DFT results

Q: What does r2SCAN+rVV10 and r2SCAN give for monoclinic SO₃ in P2₁/c?
A: The position of the strongest Raman peak is 643 cm^-1, the Raman peak area percent (strongest line) is 24, the differential Raman cross section per unit volume of the strongest line is 85 ×10⁻⁹ per cm per sr, the Raman efficiency summed over all modes is 360 ×10⁻⁹ per cm per sr and the orientationally averaged clamped-ion permittivity is 2.47.

Task: estimate the r2SCAN+rVV10 and r2SCAN result for PbSe in Cmcm.
Answer: position of the strongest Raman peak 144 cm^-1, Raman peak area percent (strongest line) 84, differential Raman cross section per unit volume of the strongest line 40000 ×10⁻⁹ per cm per sr, Raman efficiency summed over all modes 47000 ×10⁻⁹ per cm per sr and orientationally averaged clamped-ion permittivity 15.14
Experiment gives PbSe (cubic, Fm-3m) an electronic permittivity of 24.

Q: What does DFT (r2SCAN) give for monoclinic Ag₂Ga₂SeS₃ in C2?
A: The position of the strongest Raman peak is 229 cm^-1, the Raman peak area percent (strongest line) is 29, the differential Raman cross section per unit volume of the strongest line is 1400 ×10⁻⁹ per cm per sr, the Raman efficiency summed over all modes is 4900 ×10⁻⁹ per cm per sr and the orientationally averaged clamped-ion permittivity is 6.58.

Task: estimate the r2SCAN+rVV10 and r2SCAN result for monoclinic C₆H₁₅NO₈ in P2₁.
Answer: position of the strongest Raman peak 3087 cm^-1, Raman peak area percent (strongest line) 9, differential Raman cross section per unit volume of the strongest line 40 ×10⁻⁹ per cm per sr, Raman efficiency summed over all modes 450 ×10⁻⁹ per cm per sr and orientationally averaged clamped-ion permittivity 2.40

Q: What does DFT (r2SCAN) give for monoclinic InAl₂P₃ in Cc?
A: The position of the strongest Raman peak is 308 cm^-1, the Raman peak area percent (strongest line) is 31, the differential Raman cross section per unit volume of the strongest line is 520 ×10⁻⁹ per cm per sr, the Raman efficiency summed over all modes is 1700 ×10⁻⁹ per cm per sr and the orientationally averaged clamped-ion permittivity is 8.02.

Task: estimate the DFT (r2SCAN) result for monoclinic PbTi₂O₆ in C2/m.
Answer: position of the strongest Raman peak 722 cm^-1, Raman peak area percent (strongest line) 20, differential Raman cross section per unit volume of the strongest line 2000 ×10⁻⁹ per cm per sr, Raman efficiency summed over all modes 9800 ×10⁻⁹ per cm per sr and orientationally averaged clamped-ion permittivity 6.50

Q: What does DFT (r2SCAN) give for orthorhombic KCu₂VS₄ in Ama2?
A: The position of the strongest Raman peak is 400 cm^-1, the Raman peak area percent (strongest line) is 34, the differential Raman cross section per unit volume of the strongest line is 2200 ×10⁻⁹ per cm per sr, the Raman efficiency summed over all modes is 6400 ×10⁻⁹ per cm per sr and the orientationally averaged clamped-ion permittivity is 5.59.

Q: What does DFT (r2SCAN) give for half-Heusler HfRhSb?
A: The position of the strongest Raman peak is 202 cm^-1, the Raman peak area percent (strongest line) is 56, the differential Raman cross section per unit volume of the strongest line is 3400 ×10⁻⁹ per cm per sr, the Raman efficiency summed over all modes is 6000 ×10⁻⁹ per cm per sr and the orientationally averaged clamped-ion permittivity is 14.57.

Task: estimate the DFT (r2SCAN) result for NH4ZnBP2O8 in P-1.
Answer: position of the strongest Raman peak 3160 cm^-1, Raman peak area percent (strongest line) 11, differential Raman cross section per unit volume of the strongest line 23 ×10⁻⁹ per cm per sr, Raman efficiency summed over all modes 200 ×10⁻⁹ per cm per sr and orientationally averaged clamped-ion permittivity 2.43

Q: What does DFT (r2SCAN) give for ZnAlPS in R3m?
A: The position of the strongest Raman peak is 245 cm^-1, the Raman peak area percent (strongest line) is 32, the differential Raman cross section per unit volume of the strongest line is 69 ×10⁻⁹ per cm per sr, the Raman efficiency summed over all modes is 220 ×10⁻⁹ per cm per sr and the orientationally averaged clamped-ion permittivity is 6.34.

Q: What does DFT (r2SCAN) give for tetragonal Ba₂Ag₂SeSF₂ in P4mm?
A: The position of the strongest Raman peak is 66 cm^-1, the Raman peak area percent (strongest line) is 38, the differential Raman cross section per unit volume of the strongest line is 390 ×10⁻⁹ per cm per sr, the Raman efficiency summed over all modes is 1000 ×10⁻⁹ per cm per sr and the orientationally averaged clamped-ion permittivity is 4.88.

Q: What does DFT (r2SCAN) give for orthorhombic Er₃GaS₆ in Cmc2₁?
A: The position of the strongest Raman peak is 255 cm^-1, the Raman peak area percent (strongest line) is 9, the differential Raman cross section per unit volume of the strongest line is 170 ×10⁻⁹ per cm per sr, the Raman efficiency summed over all modes is 1800 ×10⁻⁹ per cm per sr and the orientationally averaged clamped-ion permittivity is 6.02.

Task: estimate the DFT (r2SCAN) result for Ba2Ti6O11N2 in Cm.
Answer: position of the strongest Raman peak 861 cm^-1, Raman peak area percent (strongest line) 8, differential Raman cross section per unit volume of the strongest line 470 ×10⁻⁹ per cm per sr, Raman efficiency summed over all modes 5900 ×10⁻⁹ per cm per sr and orientationally averaged clamped-ion permittivity 5.78

Task: estimate the DFT (r2SCAN) result for monoclinic Cu₂C₅NH₄SBr in Pc.
Answer: position of the strongest Raman peak 1032 cm^-1, Raman peak area percent (strongest line) 18, differential Raman cross section per unit volume of the strongest line 700 ×10⁻⁹ per cm per sr, Raman efficiency summed over all modes 3900 ×10⁻⁹ per cm per sr and orientationally averaged clamped-ion permittivity 4.32

Q: What does r2SCAN+rVV10 and r2SCAN give for hexagonal PtS₂ in P6₃mc?
A: The position of the strongest Raman peak is 346 cm^-1, the Raman peak area percent (strongest line) is 40, the differential Raman cross section per unit volume of the strongest line is 17000 ×10⁻⁹ per cm per sr, the Raman efficiency summed over all modes is 42000 ×10⁻⁹ per cm per sr and the orientationally averaged clamped-ion permittivity is 12.46.

Q: What does DFT (r2SCAN) give for tetragonal Ag₂Cu₂TiS₄ in I-42m?
A: The position of the strongest Raman peak is 397 cm^-1, the Raman peak area percent (strongest line) is 35, the differential Raman cross section per unit volume of the strongest line is 3700 ×10⁻⁹ per cm per sr, the Raman efficiency summed over all modes is 10000 ×10⁻⁹ per cm per sr and the orientationally averaged clamped-ion permittivity is 7.33.

Task: estimate the DFT (r2SCAN) result for tetragonal YCu₂ScO₂Se₂ in P4mm.
Answer: position of the strongest Raman peak 85 cm^-1, Raman peak area percent (strongest line) 35, differential Raman cross section per unit volume of the strongest line 910 ×10⁻⁹ per cm per sr, Raman efficiency summed over all modes 2600 ×10⁻⁹ per cm per sr and orientationally averaged clamped-ion permittivity 7.84

Task: estimate the DFT (r2SCAN) result for coesite (SiO₂).
Answer: position of the strongest Raman peak 518 cm^-1, Raman peak area percent (strongest line) 45, differential Raman cross section per unit volume of the strongest line 30 ×10⁻⁹ per cm per sr, Raman efficiency summed over all modes 66 ×10⁻⁹ per cm per sr and orientationally averaged clamped-ion permittivity 2.54
Experimentally, SiO2 (amorphous) has an electronic permittivity of 2.13 (293 K, square of refractive index).

Q: What does DFT (r2SCAN) give for Sr2Cu2SeSF2 in P4mm?
A: The position of the strongest Raman peak is 96 cm^-1, the Raman peak area percent (strongest line) is 43, the differential Raman cross section per unit volume of the strongest line is 630 ×10⁻⁹ per cm per sr, the Raman efficiency summed over all modes is 1500 ×10⁻⁹ per cm per sr and the orientationally averaged clamped-ion permittivity is 5.11.

Task: estimate the DFT (r2SCAN) result for hexagonal Ba₃(BO₃)(PO₄) in P6₃mc.
Answer: position of the strongest Raman peak 944 cm^-1, Raman peak area percent (strongest line) 28, differential Raman cross section per unit volume of the strongest line 36 ×10⁻⁹ per cm per sr, Raman efficiency summed over all modes 130 ×10⁻⁹ per cm per sr and orientationally averaged clamped-ion permittivity 2.99

Task: estimate the DFT (r2SCAN) result for YOF in Pnma.
Answer: position of the strongest Raman peak 259 cm^-1, Raman peak area percent (strongest line) 22, differential Raman cross section per unit volume of the strongest line 38 ×10⁻⁹ per cm per sr, Raman efficiency summed over all modes 170 ×10⁻⁹ per cm per sr and orientationally averaged clamped-ion permittivity 3.15

Q: What does DFT (r2SCAN) give for SrMgF4 in Cmc21?
A: The position of the strongest Raman peak is 283 cm^-1, the Raman peak area percent (strongest line) is 21, the differential Raman cross section per unit volume of the strongest line is 3.0 ×10⁻⁹ per cm per sr, the Raman efficiency summed over all modes is 14 ×10⁻⁹ per cm per sr and the orientationally averaged clamped-ion permittivity is 2.10.

Q: What does DFT (r2SCAN) give for tetragonal La₂MoO₆ in I4₁/acd?
A: The position of the strongest Raman peak is 870 cm^-1, the Raman peak area percent (strongest line) is 39, the differential Raman cross section per unit volume of the strongest line is 690 ×10⁻⁹ per cm per sr, the Raman efficiency summed over all modes is 1800 ×10⁻⁹ per cm per sr and the orientationally averaged clamped-ion permittivity is 4.21.

Q: What does DFT (r2SCAN) give for tetragonal Nb₂RuPdSn₂ in I-42d?
A: The position of the strongest Raman peak is 183 cm^-1, the Raman peak area percent (strongest line) is 29, the differential Raman cross section per unit volume of the strongest line is 9700 ×10⁻⁹ per cm per sr, the Raman efficiency summed over all modes is 33000 ×10⁻⁹ per cm per sr and the orientationally averaged clamped-ion permittivity is 23.98.